We ran r²SCAN+rVV10 on Sr₃Tl₂Cl₈ (C2/m) and found that its mean Bader basin volume (Tl) is 33.6 Å³, its mean Bader basin volume (Sr) is 18.9 Å³ and its mean Bader basin volume (Cl) is 36.9 Å³.

We ran r²SCAN+rVV10 on HgSbI (C2/m) and found that its mean Bader basin volume (Hg) is 28.3 Å³, its mean Bader basin volume (Sb) is 35.0 Å³ and its mean Bader basin volume (I) is 42.3 Å³.

We ran r2SCAN on Zn₂CaSr₂ (P4/mbm) and found that its mean Bader basin volume (Sr) is 24.5 Å³, its mean Bader basin volume (Ca) is 30.8 Å³ and its mean Bader basin volume (Zn) is 43.4 Å³.

We ran r2SCAN on GaRu₂Sc₃ (P4/mmm) and found that its mean Bader basin volume (Sc) is 10.6 Å³, its mean Bader basin volume (Ru) is 23.8 Å³ and its mean Bader basin volume (Ga) is 23.6 Å³.

When GaAgCs₂Cl₆ (Fm3̄m) is calculated with r²SCAN+rVV10, the mean Bader basin volume (Cs) is 34.7 Å³, the mean Bader basin volume (Ag) is 18.5 Å³, the mean Bader basin volume (Ga) is 9.3 Å³ and the mean Bader basin volume (Cl) is 27.8 Å³.

When Fe₅Sr₄BaO₁₅ (Cmmm) is calculated with r²SCAN+U, the mean Bader basin volume (Ba) is 19.4 Å³, the mean Bader basin volume (Sr) is 15.1 Å³, the mean Bader basin volume (Fe) is 6.8 Å³ and the mean Bader basin volume (O) is 11.8 Å³.

We ran r²SCAN+rVV10 on AuNaTe₂ (P2₁/c) and found that its mean Bader basin volume (Na) is 10.4 Å³, its mean Bader basin volume (Au) is 25.1 Å³ and its mean Bader basin volume (Te) is 40.3 Å³.

When Li2UTi2Se6 (C2/m) is calculated with r2SCAN, the mean Bader basin volume (Li) is 3.9 Å³, the mean Bader basin volume (U) is 20.3 Å³, the mean Bader basin volume (Ti) is 10.6 Å³ and the mean Bader basin volume (Se) is 32.6 Å³.

We ran r2SCAN on Ga₄GeS₇ (Pc) and found that its mean Bader basin volume (Ga) is 12.5 Å³, its mean Bader basin volume (Ge) is 24.7 Å³ and its mean Bader basin volume (S) is 28.5 Å³.

We ran r2SCAN on clathrate-I Au₃Ba₄Ge₂₀ and found that its mean Bader basin volume (Ba) is 27.9 Å³, its mean Bader basin volume (Au) is 27.7 Å³ and its mean Bader basin volume (Ge) is 22.1 Å³.

When Ti₂CN (P4/mmm) is calculated with r2SCAN, the mean Bader basin volume (Ti) is 7.7 Å³, the mean Bader basin volume (C) is 12.3 Å³ and the mean Bader basin volume (N) is 11.4 Å³.

When Au₃Y₂La₂ (I2₁3) is calculated with r2SCAN, the mean Bader basin volume (La) is 23.8 Å³, the mean Bader basin volume (Y) is 17.2 Å³ and the mean Bader basin volume (Au) is 35.9 Å³.

When Rh₂VTi (Amm2) is calculated with r2SCAN, the mean Bader basin volume (Ti) is 9.3 Å³, the mean Bader basin volume (V) is 10.1 Å³ and the mean Bader basin volume (Rh) is 18.6 Å³.

When SnTi₆Sb (Amm2) is calculated with r2SCAN, the mean Bader basin volume (Ti) is 14.3 Å³, the mean Bader basin volume (Sn) is 28.3 Å³ and the mean Bader basin volume (Sb) is 28.9 Å³.

When Sn₅Au (Cmmm) is calculated with r2SCAN, the mean Bader basin volume (Au) is 25.2 Å³ and the mean Bader basin volume (Sn) is 25.8 Å³.

When Pt₈Y₂B (Amm2) is calculated with r2SCAN, the mean Bader basin volume (Y) is 14.3 Å³, the mean Bader basin volume (Pt) is 19.2 Å³ and the mean Bader basin volume (B) is 6.7 Å³.

When BiLa₅Sb₄ (R3̄m) is calculated with r²SCAN+rVV10, the mean Bader basin volume (La) is 24.6 Å³, the mean Bader basin volume (Bi) is 46.8 Å³ and the mean Bader basin volume (Sb) is 45.4 Å³.

We ran r2SCAN on AuNiSi₂ (P3̄m1) and found that its mean Bader basin volume (Ni) is 12.1 Å³, its mean Bader basin volume (Au) is 21.2 Å³ and its mean Bader basin volume (Si) is 12.9 Å³.

When FePt2Cu (P4/mmm) is calculated with r2SCAN, the mean Bader basin volume (Fe) is 9.6 Å³, the mean Bader basin volume (Pt) is 17.4 Å³ and the mean Bader basin volume (Cu) is 10.2 Å³.

We ran r2SCAN on InAg₂Ca₈ (Cm) and found that its mean Bader basin volume (Ca) is 20.0 Å³, its mean Bader basin volume (Ag) is 66.6 Å³ and its mean Bader basin volume (In) is 68.5 Å³.

When Al₂Pd₃Hf₃ (P6₃/mcm) is calculated with r2SCAN, the mean Bader basin volume (Hf) is 15.8 Å³, the mean Bader basin volume (Pd) is 24.1 Å³ and the mean Bader basin volume (Al) is 9.8 Å³.

When Ti2Pt9Al (P4/mmm) is calculated with r2SCAN, the mean Bader basin volume (Ti) is 8.7 Å³, the mean Bader basin volume (Pt) is 17.4 Å³ and the mean Bader basin volume (Al) is 5.5 Å³.

We ran r2SCAN on fluorite-type PrH₂ and found that its mean Bader basin volume (Pr) is 22.4 Å³ and its mean Bader basin volume (H) is 10.3 Å³.

When Sc5Ir4Al (P4/mmm) is calculated with r2SCAN, the mean Bader basin volume (Sc) is 9.9 Å³, the mean Bader basin volume (Ir) is 24.6 Å³ and the mean Bader basin volume (Al) is 22.7 Å³.

We ran r²SCAN+rVV10 on MgBi₂F₁₂ (P1̄) and found that its mean Bader basin volume (Bi) is 11.6 Å³, its mean Bader basin volume (Mg) is 4.5 Å³ and its mean Bader basin volume (F) is 14.2 Å³.

When CaCsPS₄ (P2₁/m) is calculated with r²SCAN+rVV10, the mean Bader basin volume (Cs) is 37.9 Å³, the mean Bader basin volume (Ca) is 13.7 Å³, the mean Bader basin volume (P) is 9.8 Å³ and the mean Bader basin volume (S) is 31.4 Å³.

We ran r²SCAN+U on FeDyO₃ orthoferrite and found that its mean Bader basin volume (Dy) is 12.9 Å³, its mean Bader basin volume (Fe) is 7.3 Å³ and its mean Bader basin volume (O) is 12.0 Å³.

We ran r2SCAN on CrCo₂Te₆ (R3) and found that its mean Bader basin volume (Co) is 12.1 Å³, its mean Bader basin volume (Cr) is 12.2 Å³ and its mean Bader basin volume (Te) is 28.9 Å³.

When Rh₄CaSr₂Sb₃ (P4̄m2) is calculated with r2SCAN, the mean Bader basin volume (Sr) is 18.9 Å³, the mean Bader basin volume (Ca) is 12.9 Å³, the mean Bader basin volume (Rh) is 23.9 Å³ and the mean Bader basin volume (Sb) is 25.7 Å³.

We ran r²SCAN+U on Fe₄Cu₃PrO₁₂ (Im3̄) and found that its mean Bader basin volume (Pr) is 15.0 Å³, its mean Bader basin volume (Cu) is 9.1 Å³, its mean Bader basin volume (Fe) is 7.3 Å³ and its mean Bader basin volume (O) is 11.0 Å³.

When Pd5PtZn6 (Immm) is calculated with r2SCAN, the mean Bader basin volume (Pd) is 16.5 Å³, the mean Bader basin volume (Pt) is 19.1 Å³ and the mean Bader basin volume (Zn) is 10.9 Å³.

When Au₄Cu₃Mg₂ (C2/m) is calculated with r2SCAN, the mean Bader basin volume (Mg) is 5.4 Å³, the mean Bader basin volume (Cu) is 13.4 Å³ and the mean Bader basin volume (Au) is 21.9 Å³.